Calculated properties

FePd2PtNi4 (space group Pmmm), on the lattice of FeCo2PtNi4
functional: r2SCAN+rVV10
average DOS within approximately ±0.2 eV of the Fermi level: 0.875 states/eV per atom
near-E_F spin polarization: -63.34 %
largest atomic spin magnetic moment: 3.186 μB

Au7Cu (space group I4/mmm)
functional: HISS
remark: doubtful
average DOS within approximately ±0.2 eV of the Fermi level: 0.224 states/eV per atom

BaPrAlO4 (space group Fmm2)
functional: N12
remark: doubtful: it relaxed to a cell whose proportions differ from the given one's by over 8%
magnetic moment: 0.29 μB per atom

MnFe3PtNi (space group Pmm2), at 5 GPa
functional: SOGGA
remark: doubtful
theoretical bandgap energy: 0.00 eV

stannite-type Cu2CdSiTe4, -4.5% equibiaxial strain in (100)
functional: HSE06
lattice constant c: 11.37 Å
density: 5.956 g cm⁻³
mean nearest-neighbour distance: 2.564 Å
shortest Cu–neighbor distance in the first coordination shell: 2.559 Å
longest Cu bond length in the first coordination shell: 2.565 Å
experiment: unstrained Cu2CdSiTe4 (tetragonal, I-42m): a = 6.12, c = 11.79 Å, density 5.8811 g/cm³ (calculated from X-ray cell)

NbAg3 (space group Pm-3m)
functional: PBEsol
V/N: 17.3 Å3/atom

Hf5In2N3 (space group R-3m)
functional: WC
average DOS within approximately ±0.2 eV of the Fermi level: 0.339 states/eV per atom

Na2ZnBr4 (space group Cmmm)
functional: r2SCAN
remark: doubtful
harmonic average of the effective mass of holes over crystal directions: 1.215 mₑ

Ca2NiAu3Ga4 (space group P-4m2)
functional: HSE06
formation energy from the elements: -0.52 eV atom⁻¹

Zr3Ni4 (space group I4/mmm)
functional: BEEF-vdW
formation energy from the elements: -0.33 eV atom⁻¹

TaTcIrAl (space group P42/mmc)
functional: HSE06
average DOS within approximately ±0.2 eV of the Fermi level: 0.057 states/eV per atom

ordered Zr0.25Ti0.75O2 (space group Pm)
functional: HSE06+BSE
E_B of the lowest-lying direct exciton: 0.525 eV
energy of the lowest optically active exciton: 3.720 eV
refractive index at 589 nm including excitonic effects: 2.469